formula  system  theory  remark  result
amorphous HfO2 with 6.7 OH per nm²  reaction O-H* + AlMe2Cl → O-AlMeCl* + CH4 (first ligand exchange), 1.19 nm² cell  RPBE//r2SCAN+rVV10  not checked against measurements; includes a rearrangement of the surface; one patch of a glass that a learned potential made; other bonds change too  adsorption energy before reaction (negative if bound) -1.23 eV
α-cristobalite SiO2(101) with single silanols (one OH per surface Si) at 4.9 per nm²  reaction O-Co(acac)2* + H2O → O-Co(OH)(acac)* + Hacac (co-reactant's ligand exchange; following O-H* + Co(acac)3 → O-Co(acac)2* + Hacac; the grafted Co is bonded to one O and one OH of the surface), surface cell area 1.63 nm²  RPBE//r2SCAN+rVV10  r2SCAN+rVV10 missed its lab check on barriers; a lower path may exist; a spin crossing wasn't calculated; a structure isn't fully relaxed; its electronic state is in doubt  overall barrier (largest rise from any state to a later one, desorption included) 1.47 eV
amorphous InGaZnO4 (cooled at 3 K/ps)  O atom (bonded to 1 In, 1 Ga and 2 Zn; 3.27 Å from the defect) at an O vacancy (charge 0; the missing O was bonded to 2 In and 1 Ga; nearest metals In at 1.4 Å, In at 2.3 Å, Ga at 2.4 Å, In at 3.1 Å and Zn at 3.2 Å)  r²SCAN  not checked against measurements; a learned potential made the glass; with the core hole its sign may differ  initial-state O 1s binding-energy shift (relative to its element's mean in the defect-free film) -0.07 eV; initial-state O 1s binding-energy shift (relative to the same atom without the defect) 0.05 eV
amorphous indium zinc oxide with an atomic In:Zn ratio of 2:1  O atom (bonded to 2 In and 1 Zn at 1.97 to 2.04 Å), quenched sample no. 3, free of defects  r2SCAN with semicore states  such values missed their lab check; a learned potential made the glass  quadrupole coupling C_Q of ¹⁷O -2.57 MHz
a (110) superlattice of perovskite BaTiO3 and BaZrO3  1 and 1 cation planes in turn, stress-free  HSE06 on r2SCAN+rVV10 geometries  not checked against measurements  energy relative to 0.5 perovskite BaTiO3 + 0.5 perovskite BaZrO3 -7.0 meV per formula unit
vitreous Al2O3  one triplet O2 molecule, bottleneck of one cell, centre to nearest atom in the undisturbed glass: 1.27 Å, closest contact: O–O 2.14 Å, transition state  r2SCAN+rVV10  a learned potential made the glass; bonds of the glass change; the search can miss sites where the gas takes an electron or reacts; for the intact gas, which may also react with the glass; the gas only turns or shifts at the saddle; the gas is partly an ion, which semilocal DFT favours; the barrier is only a lower bound for its path; a lower path may be missing  harmonic wavenumber of the guest with the glass held still (highest mode) 1350 cm-1; harmonic wavenumber of the guest with the glass held still (2nd highest mode) 310 cm-1; harmonic wavenumber of the guest with the glass held still (3rd highest mode) 280 cm-1; harmonic wavenumber of the guest with the glass held still (4th highest mode) 270 cm-1; harmonic wavenumber of the guest with the glass held still (5th highest mode) 240 cm-1
gaseous Pt(OH)(Me-amd)  name: (N,N'-dimethylacetamidinato)(hydroxo)platinum  B2GP-PLYP-D3(BJ)//ωB97X-D3(BJ)  not checked against measurements  vertical ionization energy 7.92 eV; adiabatic ionization energy 7.58 eV; vertical electron affinity 0.07 eV; adiabatic electron affinity (the anion is rearranged) 1.68 eV; anion vertical detachment energy (the anion is rearranged) 2.94 eV
reaction Ru(EtCp)(dmpd)* → Ru(dmpd)* + (EtCp)* on Ru(10-15) precovered with 5.9 O per nm²  1.69 nm² cell, dmpd: 2,4-dimethylpentadienyl  rev-vdW-DF2  this method missed its lab check on clean surfaces' barriers; the barrier may be far too high, as the path may not begin at the reactant's lowest pose; the layer rearranges into a higher form than its reference, and a lower one may exist; the search may have missed a lower arrangement of the layer; the clean surface's value is doubtful  energy of the transition state less that on the clean surface, both relative to the gas 3.53 eV